| Compound | Symmetry | Case | Method | Remark | Result |
|---|---|---|---|---|---|
| trigonal Hf₂CrN₃ | P3̄m1 | - | PBE | - | formation energy per atom -1.3 eV atom⁻¹ |
| monoclinic Cd₅HgS₆ | Cm | (010)-oriented surface, 12.6 Å thick film | PBE | - | surface energy per unit area 0.3 J/m^2 |
| Al5P2As3 | Cm | - | PET-OMAD-S (machine-learned potential) | - | volume 22 Å^3/atom |
| rhombohedral ordered InSe₀.₅S₀.₅ | R3m | atomically thin sheet, N = 2 layers | r²SCAN | doubtful | electron affinity 4.4 eV |
| TaCo3 | R-3m | (0001) surface, 10.3 Å film | PBEsol | - | surface energy per unit area 2.9 J/m^2 |
| TaWMoSi6 | Fmm2 | - | r²SCAN | - | volume 14 Å^3/atom |
| hexagonal LuGaO₃ | P6₃/mmc | - | LDA | - | calculated energy gap 2.3 eV |
| Mg3ZnS4 | P4/mmm | (110) surface, 12.7 Å film | RPBE | - | electron affinity 3.3 eV |
| hexagonal Cs₂Mg₂Br₃I₃ | P6̄m2 | - | BLYP+D3 | - | volume 40 Å^3/atom |
| trigonal Pb₂SnSe₃ | P3̄m1 | - | r²SCAN | - | a-axis length 4.332 angstrom; lattice parameter c 10.62 angstrom; crystal density 7.410 g/cm³; average nearest-neighbor distance ⟨dNN⟩ 3.053 angstrom; min. internuclear distance 3.024 angstrom |
| orthorhombic ordered W₀.₅Mo₀.₅ | Cmmm | (010)-oriented surface, 13.4 Å thick film | EAM (force field) | - | surface energy per unit area 2.4 J/m^2 |
| trigonal ZnSiN₂ (zinc silicon nitride) | P3m1 | (112̄0)-oriented surface, 7.7 Å thick film | PBE | - | surface energy per unit area 1.0 J/m^2 |